## tetragonal P42/nmc phase of HfO₂ with Sr on 3.12% of the cation sublattice, 1.56% of O sites vacant for charge compensation and a further 1.56% vacant without compensation, zero stress, one Hf₃₁SrO₆₂ special quasirandom structure (SQS)
r2SCAN+rVV10 results
remark: the tetragonal cell is distorted, and is tetragonal only on average
average Z*_Born(Sr): 2.62 e
average Z*_Born(Hf): 5.15 e
average Z*_Born(O): -2.62 e

## P42/nmc tetragonal HfO₂ containing 3.12% strontium and 3.12% tungsten on the metal sites, zero stress, one Hf₃₀SrWO₆₄ special quasirandom structure (SQS)
r2SCAN+rVV10 results
remark: the tetragonal cell is distorted, and is tetragonal only on average
average Z*_Born(Sr): 2.58 e
average Z*_Born(Hf): 5.26 e
average Z*_Born(W): 6.39 e
average Z*_Born(O): -2.61 e